DFT results

## zincblende AlSb, RTA, 300 K
PBEsol (partly with r2SCAN force constants) + Boltzmann transport (3- and 4-phonon and isotope scattering) results
phonon mean free path (below which 10% of the heat is carried): 39 nm
phonon mean free path (below which 50% of the heat is carried): 390 nm
phonon mean free path (below which 90% of the heat is carried): 4000 nm

## bixbyite In2O3 (Ia-3), 300 K, relaxation-time approximation
r2SCAN + Boltzmann transport (3- and 4-phonon and isotope scattering) results
phonon mean free path (below which 10% of the heat is carried): 8.0 nm
phonon mean free path (below which 50% of the heat is carried): 130 nm
phonon mean free path (below which 90% of the heat is carried): 570 nm

## rutile SnO2 (P4_2/mnm, tetragonal), RTA, 300 K
HSE06 (partly with r2SCAN force constants) + Boltzmann transport (3- and 4-phonon and isotope scattering) results
phonon mean free path (below which 10% of the heat is carried): 13 nm
phonon mean free path (below which 50% of the heat is carried): 83 nm
phonon mean free path (below which 90% of the heat is carried): 1400 nm

## cubic BP, RTA, 300 K
HSE06 (partly with r2SCAN force constants) + Boltzmann transport (3- and 4-phonon and isotope scattering) results
phonon mean free path (below which 10% of the heat is carried): 87 nm
phonon mean free path (below which 50% of the heat is carried): 600 nm
phonon mean free path (below which 90% of the heat is carried): 6900 nm